Q: What does r2SCAN give for the (001) surface of CrAl in P4/nmm (11.6 Å film)?
A: The work function φ is 3.35 eV.

Task: estimate the HSE06 result for the (101) facet of Zr3PdZn2 in #123 (12.5 Å film).
Answer: work function φ 3.89 eV

Task: estimate the HSE12 result for the (10-10) facet of Pt2Ga2Al in #164 (11.0 Å film).
Answer: work function φ 4.84 eV

Q: What does r2SCAN give for the point defect Cl_{Se} (site 1 of 2) in a sheet of Pt3S2Se4 (1 in 12) (remark: doubtful)?
A: The work function φ is 5.02 eV.

Q: What does HSE06 give for the (11-20) surface of Hf3NbN4 in R-3m (4.7 Å film)?
A: The work function φ is 3.54 eV.

Q: What does HISS give for the (110) facet of CoNiCu in #99 (3.5 Å film)?
A: The work function φ is 4.45 eV.

Task: estimate the PBEsol+D3(BJ) result for the (11-20) surface of Mg7In2 in P-31m (5.5 Å film) (remark: doubtful: the cells may differ in a second way, such as a distortion that only some of them made, so their differences needn't come from the stated change).
Answer: work function φ 3.84 eV

Task: estimate the MS2 result for the (110) facet of niobium diarsenide (NbAs2) in #12 (9.3 Å film).
Answer: work function φ 5.01 eV

Q: What does r2SCAN give for the (001) facet of RhCo in #12 (8.6 Å film) (remark: doubtful)?
A: The work function φ is 4.54 eV.

Q: What does HSE06 give for the (100) facet of Y2IrGe in #11 (10.7 Å film)?
A: The work function φ is 3.53 eV.

Q: What does r2SCAN give for the (010) facet of Ti4TaMn in #12 (8.9 Å film)?
A: The work function φ is 4.38 eV.

Q: What does PBEsol give for the (10-10) facet of Hf3PtAl3Ge2 in #189 (11.7 Å film)?
A: The work function φ is 3.77 eV.